Calculated properties

1. Ag2HgSI2 (Cmc21), (100) surface, 13.6 Å film: DFT-PBEsol surface energy 0.16 J/m2